Simulation summary

r2SCAN+rVV10 predicts that the (110) surface of HgCd3Se4 [P-43m] has an ionisation energy I at the semilocal level of 5.87 eV and a CBM depth below vacuum (semi-local functional) of 5.31 eV.
r2SCAN predicts that Zr<sub>35</sub>Ti<sub>36</sub>NbAl<sub>36</sub> [R-3m, no. 166] has a calculated energy band gap of 0.00 eV.
r2SCAN gives Sc<sub>2</sub>Ni<sub>3</sub>Si [P6<sub>3</sub>/mmc, no. 194] a calculated energy band gap of 0.00 eV.
r2SCAN gives Zr<sub>7</sub>Pd<sub>3</sub> [P6<sub>3</sub>mc, no. 186] an atomic volume of 21.3 Å3/atom.
DD-r2SCANH with spin-orbit coupling gives Ca3Bi2Ge3O12 [Ia-3d] a difference between the lowest direct and fundamental band gaps (E<sub>dir</sub> − E<sub>g</sub>) in DD-r2SCANH of 0.00 eV.
r2SCAN+U predicts that FeMoO4 [P2/c] has a bulk elastic modulus of 147 GPa.
the study of a defect (r2SCAN+rVV10, against HSE06's band edges) gives a substitutional Li impurity at the Sn site (Li<sub>Sn</sub>) in ordered Sn<sub>0.5</sub>Ge<sub>0.5</sub>Te [Pm, no. 6] a defect formation enthalpy at mid-gap E<sub>F</sub> under the growth conditions most favourable to the defect of -0.51 eV and a defect formation energy at mid-gap on the lowest-energy site under the most favorable growth conditions of -0.51 eV.
r2SCANh gives Zn<sub>31</sub>SnO<sub>16</sub>Se<sub>16</sub> [C2, no. 5] a ΔE<sub>f</sub> of -1.15 eV per atom.
r2SCAN gives lutetium hafnate pyrochlore a bulk elastic modulus of 187 GPa.
PBE0 predicts that Ga<sub>15</sub>CrSi<sub>16</sub>O<sub>48</sub> [Cm, no. 8] (remark: the magnetic order is undecided) has a net spin moment of 0.04 μ_B/atom.
the study of a defect (r2SCAN, against HSE06's band edges) predicts that the Cu interstitial (Cu<sub>i</sub>) in Sr<sub>9</sub>Sn<sub>3</sub>O<sub>2</sub> [P-3m1, no. 164] has a defect formation enthalpy at mid-gap E<sub>F</sub> under the growth conditions most favourable to the defect of 1.14 eV and an energy to form the interstitial from its elemental reservoir at a mid-gap Fermi level of 0.99 eV.
r2SCAN+rVV10 predicts that Cu(SCN)<sub>2</sub> (copper(II) thiocyanate) [P-1, no. 2] has a modulus of rigidity (G) of 11 GPa and a Young's modulus of elasticity of 29 GPa.
the study of adsorption in HSE06+D4 (starting from r2SCAN's structures) predicts that ordered ZnSe<sub>0.5</sub>S<sub>0.5</sub>(112) surface [P-4m2, no. 115] has a ΔE<sub>ads</sub> of H (HSE06-D4) of 1.72 eV.
HSEsol gives SrCd<sub>15</sub>Zn<sub>8</sub>Se<sub>16</sub>S<sub>8</sub> [P1, no. 1] a net spin moment of 0.00 μ_B/atom.
r2SCAN gives catangasite (CTGS) a ΔE<sub>f</sub> of -2.90 eV per atom.
r2SCAN predicts that NiAl<sub>2</sub> [Fm-3m, no. 225] has an atomic volume of 14.9 Å3/atom.
r2SCAN gives TbCuGe(10-12) surface [P6<sub>3</sub>mc, no. 186] (remark: on the first side of (10−12), next to Cu and Tb) a r²SCAN co-adsorption energy of adjacent H<sub>2</sub> fragments of -1.27 eV.
r2SCAN gives Mn<sub>2</sub>Pd<sub>4</sub>InSb [R-3m, no. 166] a volumetric mass density of 9.78 g/cm3, a decomposition energy (negative if stable) of 22 meV per atom, an energy of cohesion of 3.99 eV per atom and a density of states at the Fermi energy of 0.37 per eV per atom.
r2SCAN+rVV10 predicts that zircon-type lanthanum vanadate has a ΔE<sub>f</sub> of -3.33 eV per atom.
r2SCAN predicts that a neutral vacancy on the Zn sublattice (V<sub>Zn</sub>) in Zn<sub>2</sub>TaN<sub>3</sub> [Cmc2<sub>1</sub>, no. 36] (Zn-rich conditions) has a formation energy E<sub>f</sub> of 5.03 eV.
the study of doping limits (r2SCAN, against HSE06's band edges) gives BaLa<sub>2</sub>ZnS<sub>5</sub> [I4/mcm, no. 140] an n-type doping limit (E<sub>CBM</sub> − E<sub>F</sub>) of -0.064 eV and a p-type doping limit above the VBM of 0.42 eV.
HSE06 gives Na<sub>2</sub>SnTeO<sub>6</sub> [P2<sub>1</sub>/c, no. 14] a calculated energy band gap of 3.03 eV.
rev-vdW-DF2 gives MoTeSe [P-3m1, no. 164] a volumetric mass density of 7.32 g/cm3 and a decomposition energy (negative if stable) of 27 meV per atom.
r2SCAN gives Sc<sub>32</sub>AuSb<sub>31</sub> [Im-3m, no. 229] a volumetric mass density of 5.97 g/cm3, a decomposition energy (negative if stable) of 439 meV per atom, an energy of cohesion of 3.97 eV per atom and a density of states at the Fermi energy of 1.06 per eV per atom.
r2SCAN predicts that Nd<sub>3</sub>FeO<sub>6</sub> [Cmc2<sub>1</sub>, no. 36] has a bulk elastic modulus of 136 GPa.
r2SCAN predicts that LaTiN2 [Pmmn] has a net spin moment of 0.00 μ_B/atom.
r2SCAN gives TaPd<sub>12</sub>In<sub>3</sub>(241) surface [Cmmm, no. 65] a work function Φ of 4.68 eV.
r2SCAN gives Cu<sub>2</sub>CdSnTeSe<sub>3</sub> [Cm, no. 8] an atomic volume of 25.9 Å3/atom.
r2SCAN predicts that Sr2Fe2O7 [Fd-3m] has a bulk elastic modulus of 147 GPa.
r2SCAN predicts that AgGa<sub>5</sub>Se<sub>4</sub>S<sub>4</sub> [P-42m, no. 111] has a net spin moment of 0.00 μ_B/atom.
r2SCAN predicts that Ca<sub>2</sub>Co<sub>2</sub>I [P6<sub>3</sub>/mmc, no. 194] (remark: the magnetic order is undecided) has a net spin moment of 0.00 μ_B/atom.
the study of doping limits (r2SCAN+rVV10, against HSE06's band edges) predicts that Ba<sub>2</sub>GaTe<sub>4</sub> [P2<sub>1</sub>/c, no. 14] has a p-type doping limit above the VBM of 0.29 eV.